- amorphous SiO2 with 4.1 OH per nm², reaction [C4H9O3P]H* + Mo(NtBu)2(NMe2)2 → [C4H9O3P]Mo(NtBu)2(NMe2)* + HNMe2 (Mo(NtBu)2(NMe2)2 = bis(tert-butylimido)bis(dimethylamido)molybdenum) at a full inhibitor layer of butylphosphonic acid (bound by BuPO3H2 + OH* → PC4H10O3* + H2O; 3.4 per nm²), 1.45 nm² cell, gas at 10 Pa: transition-state theory on r2SCAN+rVV10 (remark: not checked against measurements; from a constrained structure, not a true saddle; one patch of a glass that a learned potential made; the slab has a lower form; with estimated vibrations) log₁₀ of the Arrhenius prefactor for the surface reaction starting from the adsorbed state, in s⁻¹, at 250 °C 7.8, lg(k/s⁻¹) for the reaction starting from the adsorbed state, 250 °C 8.6, log10 of the probability of reaction per gas-surface collision at 250 °C -3.6
- clean Ru(0001) surface, reaction [C2H3O2]* + Ru(dmpd)2 → dmpd* + [C2H3O2]Ru(dmpd)* (Ru(dmpd)2 = bis(2,4-dimethylpentadienyl)ruthenium) at a full inhibitor layer of acetic acid (bound by AcOH → C2H3O2* + ½ H2; 7.6 per nm²), 10 Pa gas pressure, 1.57 nm² cell: transition-state theory on r2SCAN+rVV10 (remark: not checked against measurements; a surface atom is drawn up, over an unknown barrier; from a constrained structure, not a true saddle; its electronic state is in doubt; with estimated vibrations) log₁₀ of the Arrhenius prefactor for the surface reaction starting from the adsorbed state, in s⁻¹, at 250 °C 12.3, lg(k/s⁻¹) for the reaction starting from the adsorbed state, 250 °C -66.5
- clean W(110) surface, reaction [C5H7O2]* + MoO2Cl2 → Cl* + [C5H7O2]MoO2Cl* at a full inhibitor layer of acetylacetone (enol) (bound by Hacac → C5H7O2* + ½ H2; 2.7 per nm²), 10 Pa gas pressure, 1.48 nm² cell: transition-state theory on r2SCAN+rVV10 (remark: not checked against measurements; an unconfirmed saddle; the top may be a constrained point on the way into the layer; with estimated vibrations) log₁₀ of the Arrhenius prefactor for the surface reaction starting from the adsorbed state, in s⁻¹, at 400 °C 11.6, lg(k/s⁻¹) for the reaction starting from the adsorbed state, 400 °C 4.7
- a-HfO2 (6.7 OH/nm²), reaction Hf(NMe2)4 → HfC8H24N4(H)* (in which the surface's O-H bond parts, with what it took from the surface in brackets; Hf(NMe2)4 = tetrakis(dimethylamido)hafnium) at a full inhibitor layer of butylamine (bound by BuNH2 + OH* → C4H10N* + H2O; 4.2 per nm²), less one molecule per cell,, 10 Pa gas pressure, 1.19 nm² cell: transition-state theory on r2SCAN+rVV10 (remark: not checked against measurements; from a constrained structure, not a true saddle; one patch of a glass that a learned potential made; the top may be a constrained point on the way into the layer; with estimated vibrations) log₁₀ of the Arrhenius prefactor for the surface reaction starting from the adsorbed state, in s⁻¹, at 250 °C 7.5, lg(k/s⁻¹) for the reaction starting from the adsorbed state, 250 °C -0.4